orthorhombic ThLaB$_4$C$_2$ in Pbam, (001)-oriented surface | r2SCAN meta-GGA | surface energy γ 1.57 J m-2
trigonal AlBiTeO$_6$ in P312, (0001)-oriented surface | r2SCAN meta-GGA | surface energy γ 0.83 J m-2